Computed values

DFT-r2SCAN run on cesium actinium fluoride (CsAcF4) [P4/mmm, no. 123] finished: single-crystal elastic constant C11 = 102 GPa, single-crystal elastic constant C12 = 31.0 GPa, single-crystal elastic constant C13 = 29.1 GPa, single-crystal elastic constant C33 = 79.0 GPa, single-crystal elastic constant C44 = 18.5 GPa, single-crystal elastic constant C66 = 20.0 GPa
DFT-r2SCAN run on V2NiAu [P4/mmm] finished: single-crystal elastic constant C11 = 184 GPa, single-crystal elastic constant C12 = 157 GPa, single-crystal elastic constant C13 = 129 GPa, single-crystal elastic constant C33 = 282 GPa, single-crystal elastic constant C44 = 123 GPa, single-crystal elastic constant C66 = 147 GPa
DFT-r2SCAN run on zirconium antimonide (Zr3Sb) [I-4, no. 82] finished: single-crystal elastic constant C11 = 177 GPa, single-crystal elastic constant C12 = 92.2 GPa, single-crystal elastic constant C13 = 64.8 GPa, single-crystal elastic constant C33 = 194 GPa, single-crystal elastic constant C44 = 51.9 GPa, single-crystal elastic constant C66 = 51.7 GPa
r2SCAN+U run on Fe1 Li1 O8 Se2 [C2/m, no. 12] finished: single-crystal elastic constant C46 = 12.4 GPa
DFT-r2SCAN run on holmium(III) oxide [C2/m, no. 12] finished: single-crystal elastic constant C11 = 215 GPa, single-crystal elastic constant C12 = 138 GPa, single-crystal elastic constant C13 = 96.1 GPa, single-crystal elastic constant C22 = 293 GPa, single-crystal elastic constant C23 = 103 GPa, single-crystal elastic constant C33 = 327 GPa
DFT-r2SCAN run on MoIr2Zn2 intermetallic [Cmmm, no. 65] (remark: elastically unstable) finished: single-crystal elastic constant C11 = 397 GPa, single-crystal elastic constant C12 = 129 GPa, single-crystal elastic constant C13 = 72.4 GPa, single-crystal elastic constant C22 = 245 GPa, single-crystal elastic constant C23 = 117 GPa, single-crystal elastic constant C33 = 361 GPa
DFT-r2SCAN run on hafnium titanium palladium arsenide (Hf2TiPd4As4) [Pm, no. 6] finished: single-crystal elastic constant C11 = 170 GPa, single-crystal elastic constant C12 = 106 GPa, single-crystal elastic constant C13 = 96.4 GPa, single-crystal elastic constant C22 = 199 GPa, single-crystal elastic constant C23 = 120 GPa, single-crystal elastic constant C33 = 246 GPa
r2SCAN+U run on Ag1 O12 P3 V2 [R-3c, no. 167] finished: single-crystal elastic constant C11 = 235 GPa, single-crystal elastic constant C12 = 106 GPa, single-crystal elastic constant C13 = 104 GPa, single-crystal elastic constant C33 = 215 GPa, single-crystal elastic constant C44 = 34.0 GPa, single-crystal elastic constant C14 = -3.2 GPa
DFT-r2SCAN run on LaMgGa6 intermetallic [Pmm2, no. 25] (remark: elastically unstable) finished: single-crystal elastic constant C44 = -11.3 GPa, single-crystal elastic constant C55 = 21.0 GPa, single-crystal elastic constant C66 = 14.9 GPa
DFT-r2SCAN run on niobium iridium silicide (Nb2IrSi2) [C2/m, no. 12] finished: single-crystal elastic constant C11 = 352 GPa, single-crystal elastic constant C12 = 188 GPa, single-crystal elastic constant C13 = 132 GPa, single-crystal elastic constant C22 = 318 GPa, single-crystal elastic constant C23 = 171 GPa, single-crystal elastic constant C33 = 378 GPa
r2SCAN+rVV10 run on C6H5FN2O4 [Pc, no. 7] (remark: elastically unstable) finished: single-crystal elastic constant C44 = 11.1 GPa, single-crystal elastic constant C55 = 3.2 GPa, single-crystal elastic constant C66 = -2.1 GPa, single-crystal elastic constant C15 = -4.8 GPa, single-crystal elastic constant C25 = -1.4 GPa, single-crystal elastic constant C35 = -3.5 GPa
DFT-r2SCAN run on Zr6RhBi intermetallic [Pm-3, no. 200] finished: single-crystal elastic constant C11 = 192 GPa, single-crystal elastic constant C12 = 71.4 GPa, single-crystal elastic constant C44 = 17.4 GPa